At the DFT-HSE06 level, AcZnI [P-3m1] shows a calculated monolayer bandgap E$_g$ of 0.16 eV.
At the DFT-HSE06 level, La$_2$Bi$_7$O$_{14}$ [P1] shows a calculated monolayer bandgap E$_g$ of 1.25 eV.
At the DFT-HSE06 level, Ca$_2$P$_2$S$_6$ [C2/m] shows a calculated monolayer bandgap E$_g$ of 3.75 eV.
At the r²SCAN+rVV10 level, PtS$_2$ [R-3m] shows a calculated monolayer bandgap E$_g$ of 2.06 eV, a calculated minimum direct band gap of the monolayer of 2.19 eV and a calculated E$_g$ (monolayer, with SOC) of 2.01 eV.
According to DFT-HSE06, AgMnP$_2$S$_6$ [C2] has a calculated monolayer bandgap E$_g$ of 0.47 eV.
According to DFT-HSE06, AlPSe [C2/m] has a calculated monolayer bandgap E$_g$ of 1.69 eV.
According to DFT-HSE06, RhTeI [C2/m] has a calculated monolayer bandgap E$_g$ of 1.78 eV.
At the DFT-HSE06 level, SnTe2Se6 [C2/m] shows a calculated monolayer bandgap E$_g$ of 0.98 eV.
At the DFT-HSE06 level, HAsTeO5 [P21/c] shows a calculated monolayer bandgap E$_g$ of 5.11 eV.
At the DFT-HSE06 level, GaTe [C2/m] shows a calculated monolayer bandgap E$_g$ of 1.66 eV.
According to DFT-HSE06, ThSbNSe$_2$ [P4/nmm] has a calculated monolayer bandgap E$_g$ of 0.22 eV.
At the DFT-HSE06 level, SrV$_2$O$_2$F$_8$ [C2/m] shows a calculated monolayer bandgap E$_g$ of 5.55 eV.
At the DFT-HSE06 level, C$_3$H$_5$AgOS$_2$ [P2$_1$/c] shows a calculated monolayer bandgap E$_g$ of 2.75 eV.
According to r²SCAN+rVV10, CrTe$_5$ [P2/m] has a calculated monolayer bandgap E$_g$ of 0.00 eV.
According to DFT-HSE06, InSnF$_3$ [Cmc2$_1$] has a calculated monolayer bandgap E$_g$ of 2.98 eV.
According to DFT-HSE06, GaRhO$_3$ [Cmc2$_1$] has a calculated monolayer bandgap E$_g$ of 3.28 eV.